Calculated properties

With r2SCAN with spin–orbit coupling, we obtain for orthorhombic KBe2AsH2 (space group Cmcm) an energy separation of the spin-split valence bands of 0.00 meV, a valence-band spin-splitting coefficient α of 0.00 eV Å, a conduction band spin-splitting energy of 0.00 meV and a spin-splitting strength α in the conduction band of 0.00 eV Å.
With r2SCAN with spin–orbit coupling, we obtain for ZnSO4·H2O (space group C2/c) an energy separation of the spin-split valence bands of 0.00 meV, a valence-band spin-splitting coefficient α of 0.00 eV Å, a conduction band spin-splitting energy of 0.00 meV and a spin-splitting strength α in the conduction band of 0.00 eV Å.
With r2SCAN with spin–orbit coupling, we obtain for hexagonal ZnMoN2 (space group P63/mmc) an energy separation of the spin-split valence bands of 0.00 meV, a valence-band spin-splitting coefficient α of 0.00 eV Å, a conduction band spin-splitting energy of 0.00 meV and a spin-splitting strength α in the conduction band of 0.00 eV Å.
With r2SCAN with spin–orbit coupling, we obtain for KIn(SeO3)2 (space group Pnma) an energy separation of the spin-split valence bands of 0.00 meV, a valence-band spin-splitting coefficient α of 0.00 eV Å, a conduction band spin-splitting energy of 0.00 meV and a spin-splitting strength α in the conduction band of 0.00 eV Å.
With r2SCAN with spin–orbit coupling, we obtain for orthorhombic Cs2CaIBr3 (space group Immm) an energy separation of the spin-split valence bands of 0.00 meV, a valence-band spin-splitting coefficient α of 0.00 eV Å, a conduction band spin-splitting energy of 0.00 meV and a spin-splitting strength α in the conduction band of 0.00 eV Å.
Calculations on tetragonal RbTcO2F4 (space group P-421m) with r2SCAN with spin–orbit coupling yield an energy separation of the spin-split valence bands of 0.00 meV and a conduction band spin-splitting energy of 8 meV.
Calculations on Na2RhO2F (space group P-3m1) with r2SCAN with spin–orbit coupling yield an energy separation of the spin-split valence bands of 0.00 meV, a valence-band spin-splitting coefficient α of 0.00 eV Å, a conduction band spin-splitting energy of 0.00 meV and a spin-splitting strength α in the conduction band of 0.00 eV Å.
Calculations on Li2AgLaCl6 (space group R3) with r2SCAN with spin–orbit coupling yield an energy separation of the spin-split valence bands of 33 meV and a conduction band spin-splitting energy of 4 meV.
With r2SCAN with spin–orbit coupling, we obtain for monoclinic Y2NICl2 (space group C2/m) an energy separation of the spin-split valence bands of 0.00 meV, a valence-band spin-splitting coefficient α of 0.00 eV Å, a conduction band spin-splitting energy of 0.00 meV and a spin-splitting strength α in the conduction band of 0.00 eV Å.
With r2SCAN with spin–orbit coupling, we obtain for tetragonal Re4Ge7 (space group P-4c2) an energy separation of the spin-split valence bands of 0.00 meV and a conduction band spin-splitting energy of 0.00 meV.
Calculations on rhombohedral Cs2LiNp3O12 (space group R-3m) with r2SCAN with spin–orbit coupling yield an energy separation of the spin-split valence bands of 0.00 meV, a valence-band spin-splitting coefficient α of 0.00 eV Å, a conduction band spin-splitting energy of 0.00 meV and a spin-splitting strength α in the conduction band of 0.00 eV Å.
Calculations on orthorhombic NaSi2O4(OH)·H2O (space group Fdd2) with r2SCAN with spin–orbit coupling yield an energy separation of the spin-split valence bands of 0.00 meV and a conduction band spin-splitting energy of 0.00 meV.